DFT results

With DFT (r2SCAN), we obtain for AgPuMo2O8 (I-4) a hole effective mass mh* in the (001) plane of 27 m_0. With r2SCAN+rVV10, we obtain for C3S2Cl4 (No. 14) a hole eff. mass (a direction) of 1.5 m_0 and a hole eff. mass (b direction) of 40 m_0. With r2SCAN+rVV10, we obtain for FeIn2TeSe3 (No. 1) a m* of holes at 3° from the a-axis of 1.6 m_0, a hole mass mh at 22 degrees from [111] of 10 m_0 and a hole mass mh at 13 degrees from [01−1] of 40 m_0. Calculations on CrTa2O5N (Cm) with r2SCAN+U yield a hole eff. mass (b direction) of 5.1 m_0, a hole effective mass at 16 degrees from the direction perpendicular to the bc plane of 5.2 m_0 and a mh* (16° from c) of 11 m_0. With r2SCAN+U+rVV10, we obtain for Fe2GeI8 (C2/m) a hole eff. mass (b direction) of 3.9 m_0, a hole effective mass mh* at 31° from the (001) normal of 4.5 m_0 and a hole mass mh at 7 degrees from [10−1] of 6.0 m_0. Calculations on BiCuCr2O8 (I-4m2) with r2SCAN+U yield a hole effective mass mh* in the (001) plane of 10 m_0 and a c-axis hole mass mh,c of 43 m_0. With r2SCAN+rVV10, we obtain for TlCd3Cl7 (No. 12) a hole effective mass mh* at 5° from the (001) normal of 0.44 m_0, a m* of holes at 5° from the a-axis of 2.2 m_0 and a hole eff. mass (b direction) of 4.4 m_0. With r2SCAN+rVV10, we obtain for ordered LiAlTe1.5Se0.5 (No. 5) a m* of holes at 17° from the a-axis of 0.35 m_0, a hole eff. mass (b direction) of 1.7 m_0 and a hole effective mass mh* at 17° from the (001) normal of 5.3 m_0. With r2SCAN+rVV10, we obtain for Cu2MoSe4 (No. 111) a hole effective mass mh* in the (001) plane of 0.95 m_0 and a c-axis hole mass mh,c of 1.1 m_0. With DFT (r2SCAN), we obtain for RbReO3S (P21/c) a c-axis hole mass mh,c of 1.6 m_0. With r2SCAN+rVV10, we obtain for C10H12AgN5O3 (No. 15) a hole effective mass mh* at 2° from the (001) normal of 5.0 m_0, a hole eff. mass (b direction) of 11 m_0 and a m* of holes at 2° from the a-axis of 14 m_0. Calculations on Li2PdTeO6 (No. 146) with DFT (r2SCAN) yield a hole effective mass mh* in the (001) plane of 4.1 m_0 and a c-axis hole mass mh,c of 5.9 m_0.